tetragonal RhNb₂ in I4/mcm, (101) slab, film thickness 8.0 Å | vdW-DF-C09 | density of states within about 0.2 eV of the Fermi level: 1.192 states/eV per atom
TiV in P4/nmm, (001) surface, 19.3 Å film | HSE06 | density of states within about 0.2 eV of the Fermi level: 1.125 states/eV per atom
orthorhombic MoV₃ in Cmcm, (110) slab, film thickness 9.8 Å | HSEsol | density of states within about 0.2 eV of the Fermi level: 0.919 states/eV per atom
tetragonal Al₄ZnIr₅ in P4/mmm, (101) slab, film thickness 11.7 Å | PBEsol | density of states within about 0.2 eV of the Fermi level: 0.336 states/eV per atom
tetragonal AlGa₂Ta in I4/mmm, (100) slab, film thickness 11.4 Å | r2SCAN | density of states within about 0.2 eV of the Fermi level: 0.364 states/eV per atom
monoclinic In₂Ag₄Au₃ in C2/m | r2SCAN+SOC | density of states within about 0.2 eV of the Fermi level: 0.295 states/eV per atom
ScMn4P2 in P42/mnm, (100) surface, 13.5 Å film | LDA (remark: doubtful) | density of states within about 0.2 eV of the Fermi level: 0.894 states/eV per atom
tetragonal BiZrY in P4/nmm | rev-vdW-DF2 | density of states within about 0.2 eV of the Fermi level: 0.907 states/eV per atom
tetragonal La₂MgCa in P4/mmm | r2SCAN | density of states within about 0.2 eV of the Fermi level: 0.925 states/eV per atom | mean Fermi velocity: 2.661 10⁵ m/s
monoclinic Au₅Ta in C2/m, (100) slab, film thickness 11.9 Å | PBEsol | density of states within about 0.2 eV of the Fermi level: 0.460 states/eV per atom
cubic RuMnCrSb in F4̄3m, (110) slab, film thickness 4.3 Å | PBEsol+SOC | density of states within about 0.2 eV of the Fermi level: 0.996 states/eV per atom | largest spin moment on one atom: 3.667 μB | largest orbital moment on one atom, in size: 0.026 μB
HgTi, (101)-oriented slab, ≈14 Å thick, Hg → Pd substitution at the outermost Hg sites | r2SCAN | density of states within about 0.2 eV of the Fermi level: 0.653 states/eV per atom | spin polarisation near the Fermi level: 20.39 % | largest spin moment on one atom: 1.275 μB
tetragonal CuNiRhTa in I4̄m2, (100) slab, film thickness 5.7 Å | WC | density of states within about 0.2 eV of the Fermi level: 0.968 states/eV per atom
orthorhombic NbTiSi₄ in F222 | rev-vdW-DF2 | density of states within about 0.2 eV of the Fermi level: 0.261 states/eV per atom
hexagonal Ag₇Au₂ in P6̄2m | HSE06 | density of states within about 0.2 eV of the Fermi level: 0.242 states/eV per atom
trigonal Ni₂RhTe₆ in P3̄1m, (112̄0) slab, film thickness 13.4 Å | HSE06 | density of states within about 0.2 eV of the Fermi level: 0.356 states/eV per atom